- (101) surface of α-cristobalite SiO2 with a single-silanol density of 4.9 nm⁻², Si atom (in H5O3Si2; bonded to H, O and Si, and to O of the surface) of the adsorbed product of the step O-SiH2(SiH3)* + O3 → O-SiH(SiH3)(OOOH)* (earlier: Si3H8 binds at O-H and loses SiH3 as SiH4), coverage 0.61 per nm²: r²SCAN ΔSCF on r²SCAN+rVV10 geometries (remark: its lab check passed, but had no case like this; the product may have lower forms) Si 2p3/2 BE (vs. E_vac of the adsorbate-free surface, one-point calibration to experiment) 107.32 eV, Si 2p3/2 CLS relative to the substrate component -1.33 eV, initial-state Si 2p3/2 chemical shift referenced to the substrate signal -0.94 eV, Si 2p3/2 XPS shift due to final-state effects, measured from the substrate's own peak -0.39 eV
- hydroxyl-terminated α-Al2O3(0001) at a bridging OH coverage of 15.3 nm⁻², Si atom (in SiH; bonded to H, and to 3 O of the surface) of the adsorbed product of the step O-H* + (O)2SiHCl* → (O)3SiH* + HCl (earlier: SiHCl3 binds at O-H and loses Cl as HCl, then the grafted group loses Cl as HCl to another O-H), coverage 0.73 per nm²: r²SCAN ΔSCF on r²SCAN+rVV10 geometries (remark: its lab check passed, but had no case like this; the product may have lower forms) Si 2p3/2 BE (vs. E_vac of the adsorbate-free surface, one-point calibration to experiment) 105.74 eV
- bare (0001) β-Si3N4, surface Si atom (bonded to 3 N, and to N of the adsorbate; 0.2 Å below the adsorbate-free surface's top heavy atom; one of 3 alike) beside reacted Ti(NMe2)4 (split into C6H18N3Ti (on N and Si) and C2H6N (on Si)), coverage 0.67 per nm²: PBEsol ΔSCF on r²SCAN+rVV10 geometries (remark: its lab check passed, but had no case like this; the surface is metastable, as it has a lower form; other products may be lower) Si 2p3/2 BE (vs. E_vac of the adsorbate-free surface, one-point calibration to experiment) 106.96 eV, Si 2p3/2 CLS relative to the substrate component 0.23 eV
- Si0.5Ge0.5(100), with OH on each dimer's Si and H on its Ge, on alternate sides of the row, surface Si atom (bonded to O, Si and Ge, and to F of the adsorbate; 1.5 Å below the adsorbate-free surface's top heavy atom) beside reacted XeF2 (split into Xe (with no bond to the surface), F (on Ge) and F (on Si)), coverage 0.82 per nm²: r²SCAN ΔSCF on r²SCAN+rVV10 geometries (remark: its lab check passed, but had no case like this; one random arrangement of the alloy; other products may be lower) Si 2p3/2 BE (vs. E_vac of the adsorbate-free surface, one-point calibration to experiment) 105.53 eV, Si 2p3/2 CLS relative to the substrate component 1.90 eV, initial-state Si 2p3/2 chemical shift referenced to the substrate signal 1.04 eV, Si 2p3/2 XPS shift due to final-state effects, measured from the substrate's own peak 0.86 eV
- Si(100)-(2×1):F with F–Si–Si–F dimers, surface Si atom (bonded to F, and to 2 F and N of the adsorbate; 0.4 Å below the adsorbate-free surface's top heavy atom) beside reacted NF3 (split into N (on Si) and 3 × F (on Si)), coverage 0.85 per nm²: HSE06 ΔSCF on r²SCAN+rVV10 geometries (remark: other products may be lower) Si 2p3/2 BE (vs. E_vac of the adsorbate-free surface, one-point calibration to experiment) 109.85 eV, Si 2p3/2 CLS relative to the substrate component 4.13 eV
- TiN(111), with a full layer of NH in the places of the next N, Si atom (in ClH2Si; bonded to 2 H and Cl, and to N of the surface) of the adsorbed product of the step N-H* + SiH2Cl2 → N-SiH2Cl* + HCl, coverage 1.08 per nm²: r²SCAN ΔSCF on r²SCAN+rVV10 geometries (remark: its lab check passed, but had no case like this; an idealized termination; the product may have lower forms) Si 2p3/2 core-level binding energy (CLBE, Fermi-level reference, aligned to one measured peak) 101.71 eV